Calculated properties

orthorhombic NbCs3Se2Te2 in Fmm2 / PBEsol+D3(BJ) / volume 40 Å³/atom
trigonal Al2Hg2MgCa in P-3m1 / DFT (r2SCAN) / volume 22 Å³/atom
tetragonal Sb2RuFeO6 in P4/mmm / mBEEF / net moment 0.6 μB/atom
Bi-IV in Cmce / DFT (LDA) / density of states within about 0.2 eV of the Fermi level 0.551 states/eV per atom
monoclinic ZnHgCd2S4 in Pm, ε_biax = +1.5% in the (001) plane / GLLB-SC / hole mass (harmonic mean over directions) 0.387 m_e
tetragonal Ti4O5 in I4/m, +2% (100) biaxial strain, out-of-plane dimension fixed / DFT (r2SCAN) / density of states within about 0.2 eV of the Fermi level 0.469 states/eV per atom / energy relative to the unstrained cell 13.06 meV/atom / mean in-plane stress, positive in tension 9.899 GPa
ScSiGe in Cmcm / DFT (PBEsol) / volume 17 Å³/atom
tetragonal MnYSb2 in P4/nmm / DFT (r2SCAN) / net moment 0.0 μB/atom
trigonal RuAgKCl6 in P312 / DFT (PBEsol) / largest spin moment on one atom 1.191 μB
B6P5As in Cm, +3.38% shear strain between [001] and [010] / evGW@r2SCAN / calculated smallest direct gap 2.197 eV
cubic Bi2SnCd in Fm-3m / r2SCAN+SOC / density of states within about 0.2 eV of the Fermi level 0.640 states/eV per atom / mean Fermi velocity 6.957 10⁵ m/s
tetragonal OsBeSi in I4mm / DFT (r2SCAN) / mean electron mass 0.52 m_e